| crystal | symmetry | system | theory | remark | result | lab value |
|---|---|---|---|---|---|---|
| Pt3 S8 Ta2 | No. 55 | - | DFT (r2SCAN) | - | E_f -0.88 eV per atom | - |
| Bi1 Sb1 Se3 | No. 62 | vanadium incorporated on the Sb sublattice | the study of a defect in HSE06 (with r²SCAN+rVV10's lattice and size correction) | - | donor level below the CBM (HSE06) 1.10 eV; HSE06 defect acceptor level above the VBM 0.79 eV; HSE06 depth of the defect's deepest level from the nearer band edge 0.65 eV | - |
| Ba3La4O9 | R3 | - | hybrid DFT (HSE06) | - | optical dielectric constant 3.72; frequency of the softest optical mode at the Brillouin-zone center 42 1/cm; highest zone-centre vibrational frequency including the LO shift 601 1/cm | - |
| Al3 Hf2 Zn3 | No. 47 | - | DFT (r2SCAN) | - | volumetric mass density 8.11 g cm⁻³; energy relative to competing phases -9 meV atom⁻¹; energy of cohesion 3.89 eV per atom; DOS at E_F 0.27 per eV per atom | - |
| Al4 Cu15 Sn1 | No. 123 | - | DFT (r2SCAN) | - | square root of the Fermi-surface average of v_F² 9.99 10⁵ m/s; ω_p,a 7.87 eV; plasma frequency along the b axis 7.87 eV; unscreened plasma frequency along c 6.75 eV | - |
| barium bismuth oxide (BaBiO₃) | No. 221 | (310) facet | r²SCAN+rVV10 | perhaps lowered by a distortion | surface energy 0.72 J/m² | - |
| Cl4 K1 O1 Ta1 | No. 5 | (100) facet | r²SCAN+rVV10 | - | electron affinity at the semilocal level 4.93 eV; ionization energy (IE) calculated with a semilocal XC functional 8.30 eV | - |
| Hf1 Mn1 Sb2 | No. 164 | (011̄2) facet | DFT (r2SCAN) | - | surface energy 0.81 J/m² | - |
| M-type lutetium orthotantalate | No. 15 | - | hybrid DFT (HSE06) | - | E_f -3.35 eV per atom | - |
| Al2 Ho2 O7 Sr1 | No. 139 | - | DFT (r2SCAN) | - | cell volume per atom 11.0 Å3/atom | - |
| In11 Mo12 O48 Sb1 | No. 12 | - | r²SCAN+U | - | cell volume per atom 12.0 Å3/atom | - |
| Ag1 Al3 Ca3 Ge2 | No. 189 | - | r²SCAN+rVV10 | - | bulk modulus K 55 GPa | - |
| Pb2TmSbO6 | C2/c | - | r²SCANh | - | E_f -2.09 eV per atom | - |
| Ho5 Sb3 | No. 193 | - | DFT (r2SCAN) | 4f moments left out; the magnetic order is undecided | total magnetic moment per atom 0.11 μB per atom | - |
| Zr4Mo7TeO32 | P1 | - | r²SCANh | - | total magnetic moment per atom 0.00 μB per atom | - |
| Pt1 Se1 | No. 84 | - | r²SCAN+rVV10 | - | E_f -0.36 eV per atom | - |
| Bi2 Sn3 Te6 | No. 166 | neutral Te monovacancy, Te-rich regime | r²SCAN+rVV10 | - | E_form 1.76 eV | - |
| B2 Se7 Tl2 | No. 15 | - | DFT (r2SCAN) | - | E_f -0.29 eV per atom | - |
| Pr1 Sn3 | No. 221 | (110) facet | r²SCAN+rVV10 | - | E_vac − E_F 4.03 eV | - |
| As1 O4 Pb1 Rb1 | No. 11 | - | DFT (r2SCAN) | - | cell volume per atom 19.5 Å3/atom | - |
| Ga1 O3 Sn1 | No. 162 | - | DFT (r2SCAN) | - | cell volume per atom 14.7 Å3/atom | - |
| In1 O6 Re1 Sr1 | No. 163 | (101̄2) facet | DFT (r2SCAN) | - | surface energy 0.71 J/m² | - |
| ScZr2Ni | Cmcm | - | DFT (r2SCAN) | - | cell volume per atom 19.9 Å3/atom | - |
| Cd4 S5 Zn1 | No. 160 | Na incorporated on the Cd sublattice | r²SCAN, against HSE06's band edges | - | acceptor level position above E_v 0.37 eV; min(E_T − E_V, E_C − E_T) for the deepest defect level 0.37 eV; defect PL peak position 1.59 eV; classical capture barrier height in the configuration coordinate diagram 2.64 eV | - |
| Ge1 La1 Pd2 | No. 62 | (101) facet | DFT (r2SCAN) | - | surface energy 1.06 J/m² | - |
| Ce2 Co15 Ga2 | No. 166 | (011̄1) facet | DFT (r2SCAN) | - | surface energy 1.97 J/m² | - |
| Cd1 Ge2 Mg1 P4 | No. 82 | - | r²SCAN+rVV10 | - | volumetric mass density 3.82 g cm⁻³; energy relative to competing phases 4 meV atom⁻¹; energy of cohesion 3.46 eV per atom | - |
| magnesium boronitride (Mg₃BN₃) | No. 194 | - | r²SCAN+rVV10 | - | volumetric mass density 2.42 g cm⁻³; energy relative to competing phases 23 meV atom⁻¹; energy of cohesion 4.80 eV per atom | density 2.39 g/cm³ (hexagonal, Mg3BN3(I), low-pressure phase) |
| Ti3Ir3Al2 | R3m | (11-20) surface | DFT-PBEsol | - | E_vac − E_F 4.51 eV | - |
| N1 Si1 Ti3 | No. 123 | - | DFT (r2SCAN) | - | largest site-resolved magnetic moment 0.20 Bohr magnetons; net magnetization 0.04 T; modulus of the electron spin polarization P(E_F) 10 % | - |
| Ba16Mn7VO32 | Cm | - | r²SCANh | the magnetic order is undecided | largest site-resolved magnetic moment 3.17 Bohr magnetons; net magnetization 0.14 T; energy gain of the FM state over the most stable alternative spin configuration -9 meV per magnetic atom | - |
| Lu6Al2C | P4/mmm | - | r²SCAN+rVV10 | - | rigidity modulus 60 GPa; E 142 GPa | - |